| compound | system | method | remark | result |
|---|---|---|---|---|
| Si-terminated fluorite CoSi2(111) / 4 atomic planes of bcc Ta(110) / Si-terminated fluorite CoSi2(111) junction | layers named in order from the bottom, domain matching 5:8:5 in surface cells, strain within 1%, close-packed rows offset in azimuth by 25° then 25° relative to the preceding layer, two leads crystallographically aligned | DFT-r2SCAN | an idealized interface | interlayer spacing (between the Ta and the upper CoSi2) 2.08 Å; minimum Ta–Si separation between Ta and the overlying CoSi2 2.45 Å; minimum Ta–Co separation between Ta and the overlying CoSi2 2.79 Å |
| bcc Mo(110) / 3 atomic planes of O-terminated monoclinic MoO2(010) / bcc Mo(110) junction | written from the bottom layer up, lattice-matched with 12:3:12 surface cells, strains up to 2.8%, close-packed rows misoriented by 12° at the lower interface and 12° at the upper | DFT-r2SCAN | an idealized interface; a layer is distorted or partly rebuilt; a lower structure may exist | spacing between the last plane of the lower Mo and the terminal MoO2 plane 1.28 Å; shortest Mo-O distance across the bottom MoO2/Mo interface 2.03 Å; shortest Mo-Mo distance (between the lower Mo and the MoO2) 2.64 Å |
| the CsCl-type RuAl(110) / 7 atomic planes of N-terminated rock-salt TaN(111) / CsCl-type RuAl(110) junction | listed from the bottom up, matched at 8:12:8 surface cells, strained by up to 3%, each crystal's close-packed rows turned from the last one's by 7° then 7° | DFT-r2SCAN | an idealized interface; a layer is distorted or partly rebuilt | perpendicular distance from the topmost atomic plane of TaN to the first atomic plane of the RuAl above 1.80 Å; minimum N-Al distance at the interface between the TaN and the upper RuAl 2.02 Å; minimum N-Ru distance at the interface between the TaN and the upper RuAl 2.03 Å; minimum Ta-Al distance at the interface between the TaN and the upper RuAl 2.89 Å; minimum Ta-Ru distance at the interface between the TaN and the upper RuAl 2.70 Å |
| face-centred cubic Ir(111) contact with a 4-atomic-layer rocksalt-structure TaN(001) interlayer | stack listed bottom to top, 15:10:15 surface unit cells, maximum strain 1.5%, twist between close-packed rows of successive crystals 4° then 4°, leads twinned | DFT-r2SCAN | an idealized interface | interplanar separation across the TaN/upper Ir interface 2.57 Å; shortest interfacial N-Ir distance, TaN to top Ir 2.93 Å; shortest interfacial Ta-Ir distance, TaN to top Ir 2.38 Å |
| bcc Mo(110) / C54 TiSi2(001) junction | bottom → top, 11:4 surface cells, max. strain 2%, θ = 12° between close-packed rows of successive crystals, axes a < b < c | DFT-r2SCAN | an idealized interface | Mo–TiSi2 interlayer spacing (Mo bottom, TiSi2 top) 2.23 Å; interfacial Mo-Si bond length (shortest), lower Mo and upper TiSi2 2.44 Å; interfacial Mo-Ti bond length (shortest), lower Mo and upper TiSi2 2.54 Å |
| bcc V(110) / bcc Mo(110) junction | from bottom to top, strain no more than 2.8%, close-packed rows aligned | DFT-r2SCAN | an idealized interface | d_interlayer (bottom V/top Mo) 2.15 Å; V–Mo distance of closest approach at the interface with Mo on top of V 2.64 Å |
| the N-terminated rock-salt TiN(111) / fcc Al(111) junction | listed from the bottom up, strained by up to 3%, close-packed rows parallel | DFT-r2SCAN | an idealized interface | interlayer spacing (between the lower TiN and the upper Al) 1.04 Å; d_min(N–Al) across the lower TiN/upper Al interface 1.97 Å; d_min(Ti–Al) across the lower TiN/upper Al interface 2.97 Å |
| CsCl-type IrAl(110) / 4 atomic planes of hcp Ru(0001) / CsCl-type IrAl(110) junction | listed bottom to top, 5:10:5 surface-cell match, strain ≤ 3.2%, close-packed rows parallel | DFT-r2SCAN | an idealized interface | interlayer spacing (between the lower IrAl and the Ru) 2.27 Å; shortest Al–Ru bond length across the IrAl(bottom)/Ru interface 2.56 Å; shortest Ir–Ru bond length across the IrAl(bottom)/Ru interface 2.67 Å |
| bcc W(110)/TiN(111)/bcc W(110) junction with 3 atomic layers of N-terminated rock-salt TiN | listed bottom to top, 10:9:10 surface-cell match, strain ≤ 1.3%, close-packed rows parallel | DFT-r2SCAN | an idealized interface | spacing between the last plane of the lower W and the terminal TiN plane 1.26 Å; shortest W-N distance across the bottom TiN/W interface 2.06 Å; shortest W-Ti distance across the bottom TiN/W interface 2.79 Å |
| the fcc Cu(111) / 3 atomic planes of N-terminated rock-salt TiN(111) / hcp Ru(0001) junction | listed from the bottom up, matched at 13:9:12 surface cells, strained by up to 2.5%, each crystal's close-packed rows turned from the last one's by 14° then 30° | DFT-r2SCAN | an idealized interface | interplanar separation across the TiN/upper Ru interface 1.57 Å; shortest interfacial N-Ru distance, TiN to top Ru 1.95 Å; shortest interfacial Ti-Ru distance, TiN to top Ru 2.91 Å |
| fcc Cu(111) / 6 atomic planes of Ta-terminated anti-CdI2-type Ta2N(0001) / fcc Cu(111) junction | layers named in order from the bottom, domain matching 13:9:13 in surface cells, strain within 0.8%, close-packed rows offset in azimuth by 14° then 14° relative to the preceding layer, two leads crystallographically aligned | DFT-r2SCAN | an idealized interface | spacing between the last plane of the lower Cu and the terminal Ta2N plane 2.22 Å; shortest Cu-N distance across the bottom Ta2N/Cu interface 3.49 Å; shortest Cu-Ta distance across the bottom Ta2N/Cu interface 2.48 Å |
| CsCl-type NiAl(110)–rock-salt TaN(111)–CsCl-type NiAl(110) trilayer with 11 atomic planes of Ta-terminated TaN | written from the bottom layer up, lattice-matched with 8:11:8 surface cells, strains up to 2.4%, close-packed rows misoriented by 8° at the lower interface and 8° at the upper | DFT-r2SCAN | an idealized interface; a layer is distorted or partly rebuilt; a lower structure may exist | NiAl/TaN interfacial spacing (NiAl underneath) 2.28 Å; minimum Al-N distance at the interface between the lower NiAl and the TaN 3.56 Å; minimum Al-Ta distance at the interface between the lower NiAl and the TaN 2.64 Å; minimum Ni-N distance at the interface between the lower NiAl and the TaN 3.44 Å; minimum Ni-Ta distance at the interface between the lower NiAl and the TaN 2.48 Å |
| fcc Rh(111) / Mo-terminated A15 Mo3Al(001) junction | stack order bottom → top, 15:4 coincidence-lattice match, strained by at most 2.1%, twist angle 14° between consecutive crystals' close-packed rows | DFT-r2SCAN | an idealized interface | Rh–Mo3Al interlayer spacing (Rh bottom, Mo3Al top) 0.14 Å; interfacial Rh-Al bond length (shortest), lower Rh and upper Mo3Al 2.36 Å; interfacial Rh-Mo bond length (shortest), lower Rh and upper Mo3Al 2.48 Å |
| hcp Ru(0001) / B20 CoSi(001) junction | stack order bottom → top, 15:5 coincidence-lattice match, strained by at most 1.2%, twist angle 3° between consecutive crystals' close-packed rows | DFT-r2SCAN | an idealized interface | Ru–CoSi interlayer spacing (Ru bottom, CoSi top) 2.34 Å; interfacial Ru-Si bond length (shortest), lower Ru and upper CoSi 2.30 Å; interfacial Ru-Co bond length (shortest), lower Ru and upper CoSi 2.30 Å |
| fcc Cu(111) / Al4-terminated Pnma Al3Ni(011) junction | stack order bottom → top, 20:2 coincidence-lattice match, strained by at most 2.1%, twist angle 7° between consecutive crystals' close-packed rows | DFT-r2SCAN | an idealized interface | Cu–Al3Ni interlayer spacing (Cu bottom, Al3Ni top) 2.06 Å; interfacial Cu-Al bond length (shortest), lower Cu and upper Al3Ni 2.32 Å; interfacial Cu-Ni bond length (shortest), lower Cu and upper Al3Ni 2.45 Å |
| the rock-salt TiN(001) / C11b MoSi2(110) junction | listed from the bottom up, matched at 12:6 surface cells, strained by up to 2%, each crystal's close-packed rows turned from the last one's by 3° | DFT-r2SCAN | an idealized interface | interlayer spacing (between the lower TiN and the upper MoSi2) 2.56 Å; d_min(N–Si) between the lower TiN and the upper MoSi2 2.69 Å; d_min(N–Mo) between the lower TiN and the upper MoSi2 2.42 Å; d_min(Ti–Si) between the lower TiN and the upper MoSi2 2.66 Å; d_min(Ti–Mo) between the lower TiN and the upper MoSi2 2.79 Å |